DFT results

compound & space group & system & method & remark & result \\
\hline
P42/nmc-phase ZrO$_{2}$ whose cation sites are 12.5% Al and whose O sites are 3.12% vacant, the vacancies compensating the dopant & - & clamped to the polar phase's (111) plane at +2% biaxial strain, in its own lowest orientation, one quasi-random Zr28Al4O62 cell & r2SCAN+rVV10 & not checked against measurements; the tetragonal cell is distorted, and is tetragonal only on average & computed E$_{gap}$ (counting any defect levels) 4.27 eV \\
wurtzite GaN & P63mc & P on N's site next to interstitial Ga, net spin 1 μB at charge +2 and 0 μB at charge +1 & hybrid DFT (HSE06) & one charge is never the lowest (negative U); such energies were too low in their lab check & E$_{em}$ for electron capture at q = +2 (vertical, if radiative) 0.50 eV; E$_{opt}$ (vertical), electron photoionization to the conduction band from charge +1 2.23 eV; vertical optical emission energy, defect to valence band, charge +1 before capture 0.99 eV; Franck-Condon photoionization energy for hole release from charge +2 2.72 eV \\
amorphous Ga-Zn-O with Ga:Zn = 1:1 & - & Ga atom (bonded to 4 O; 2.90 Å from the defect) at an O vacancy holding one H (charge +1; as H on metal; the missing O was bonded to 1 Ga and 2 Zn; nearest metals Zn at 1.7 Å, Zn at 2.0 Å, Ga at 2.9 Å, Ga at 3.0 Å and Ga at 3.4 Å) & DFT (r2SCAN) & not checked against measurements; a learned potential made the glass; without the cell's charged background, about 0.2 eV higher per unit of positive charge; with the core hole its sign may differ & initial-state gallium 1s core-electron binding energy minus its mean value in the film without defects 0.41 eV; initial-state Ga 1s core-level binding energy shift relative to the same atom in the defect-free structure 0.52 eV \\
monoclinic zirconium oxide & P2$_{1}$/c & substitutional N on the O site neighboring substitutional La on the Zr site, in its lowest form at each charge & hybrid DFT (HSE06) & the supercell may bias an open shell's anisotropy; its two charges lie on unlike sites or axes; not checked against measurements & (+1/0) charge transition level above the VBM at -1.5% hydrostatic volume change 2.046 eV; (+1/0) charge transition level above the VBM at +1.5% hydrostatic volume change 2.104 eV; Fermi level above E$_{V}$ at which the stable charge state changes between +1 and 0, with +2% biaxial strain in the (001) plane 2.219 eV; (+1/0) charge transition level above the VBM at -1% strain under uniaxial stress along [100] 1.999 eV; (+1/0) charge transition level above the VBM at +1% strain under uniaxial stress along [100] 2.173 eV \\
CH$_{2}$ adsorbed on a Rh(111) slab already carrying 2.5 Me-amd per nm² & - & 1.57 nm² cell, Me-amd: N,N'-dimethylacetamidinate & r2SCAN+rVV10//rev-vdW-DF2 & the same calculation in rev-vdW-DF2 missed its lab check on clean surfaces; the slab's lower magnetic state isn't used & energy of formation from CH$_{4}$(g) and H$_{2}$(g) 0.70 eV \\
aqueous conversion of [Ca(C6H4O2)(OH)(H2O)5]⁻ (distorted dodecahedral, singlet, ligand bound by 2 phenolic O) to [Ca(C6H4O2)(OH)(H2O)4]⁻ (capped trigonal prismatic, singlet, ligand bound by 2 phenolic O) & - & balanced by liquid water; ligand, in any protonation state: catecholate & r2SCAN-D4/SMD//B3LYP-D4 with no outer waters & not checked against measurements & standard ΔG at 25 °C 5.3 kJ/mol \\
purple gold & Fm$\bar{3}$m & V_Au–P complex & DFT (r2SCAN) & not checked against measurements; the lowest interstitial has a host atom off its site, which may take a high barrier to reach; in the undisturbed crystal it would dissolve less, bind to vacancies more strongly and perhaps move faster & log10 of the vacancy-to-host-atom ratio at which half of the phosphorus is trapped at 100 °C -52.3; log10 of the vacancy-to-host-atom ratio at which half of the phosphorus is trapped at 400 °C -28.8; log10 of the vacancy-to-host-atom ratio at which half of the phosphorus is trapped at 800 °C -18.0 \\
nickel monosilicide & Pnma & substitutional Ca on the Si site, rich limits set by the pure elements or spontaneous vacancies, ignoring other compounds & DFT (r2SCAN) & not checked against measurements & dissolution energy of Ca from bulk Ca (Ni-rich) 0.73 eV; dissolution energy of Ca from bulk Ca (Si-rich) 1.67 eV \\